Relaxed structures from a DFT study of the reaction MoOCl4* → MoOCl3* + Cl* on Mo(321) precovered with 7.2 CH3 per nm²

They can include metastable forms and reference structures, such as a clean host or a free molecule. Learned potentials proposed many of the starting structures, and made any amorphous part.

A slab (C8H24Mo66), relaxed in rev-vdW-DF2 with the first 30 atoms held:
98
Lattice="9.9571 0 0 -1.9914 11.1768 0 0 0 25" pbc="T T F"
Mo 0 0 6
Mo 7.966 1.863 6
Mo 5.974 3.726 6
Mo 3.983 5.588 6
Mo 1.991 7.451 6
Mo 0 9.314 6
Mo 2.987 0.532 6.841
Mo 0.996 2.395 6.841
Mo 8.961 4.258 6.841
Mo 6.97 6.121 6.841
Mo 4.978 7.983 6.841
Mo 2.987 9.846 6.841
Mo 5.974 1.065 7.683
Mo 3.983 2.927 7.683
Mo 1.991 4.79 7.683
Mo 0 6.653 7.683
Mo 7.966 8.516 7.683
Mo 5.974 10.379 7.683
Mo 8.961 1.597 8.525
Mo 6.97 3.46 8.525
Mo 4.978 5.322 8.525
Mo 2.987 7.185 8.525
Mo 0.996 9.048 8.525
Mo -0.996 10.911 8.525
Mo 3.983 0.266 9.366
Mo 1.991 2.129 9.366
Mo 0 3.992 9.366
Mo 7.966 5.854 9.366
Mo 5.974 7.717 9.366
Mo 3.983 9.58 9.366
Mo 6.995 0.8 10.227
Mo 5.008 2.663 10.214
Mo 2.998 4.543 10.216
Mo 1.005 6.389 10.212
Mo -0.989 8.266 10.235
Mo 6.981 10.124 10.22
Mo 0.022 10.62 11.043
Mo 0.036 1.308 11.066
Mo 8.003 3.176 11.059
Mo 6.016 5.043 11.06
Mo 4.02 6.91 11.063
Mo 2.028 8.756 11.05
Mo 4.99 0.007 11.841
Mo 3.039 1.85 11.851
Mo 1.014 3.739 11.889
Mo -0.991 5.623 11.898
Mo 6.98 7.467 11.893
Mo 5.022 9.322 11.928
Mo 3.999 4.188 12.734
Mo 7.971 0.478 12.845
Mo 5.979 2.345 12.779
Mo 1.977 6.083 12.813
Mo 0.043 7.922 12.756
Mo 7.989 9.751 12.859
Mo 0.997 1.142 13.443
Mo 8.941 3.037 13.468
Mo 6.946 4.784 13.452
Mo 4.954 6.643 13.458
Mo 3.023 8.567 13.472
Mo 1.047 10.386 13.454
Mo 3.946 1.56 14.23
Mo 1.997 3.39 14.224
Mo -0.106 5.288 14.402
Mo 7.88 7.144 14.392
Mo 5.932 8.995 14.443
Mo 3.927 10.783 14.37
H -1.228 10.23 14.683
C 3.069 6.834 14.9
C 9.123 1.365 14.951
H 2.221 6.089 14.962
H 8.403 0.518 15.067
C 8.033 9.449 15.206
H 3.907 6.262 15.381
H 0.112 1.038 15.468
H 8.716 2.194 15.582
H 2.778 7.656 15.603
H -1.142 8.755 15.593
H 0.927 10.264 15.653
C 1.731 11.053 15.748
H 7.698 10.017 16.092
C 1.046 4.126 16.166
H 6.423 6.337 16.209
C 6.171 7.418 16.195
H 1.744 3.237 16.297
C -0.788 6.37 16.297
C 4.89 10.227 16.321
H 3.242 0.686 16.35
H 5.093 7.438 16.407
H 2.479 10.586 16.409
H 6.843 0.122 16.616
H 0.242 6.675 16.557
H 5.899 9.903 16.628
H 0.126 3.77 16.654
H 8.553 7.21 16.654
H 1.499 4.904 16.802
H 8.864 5.528 16.937
H 4.195 9.662 16.962
H 6.673 7.888 17.058
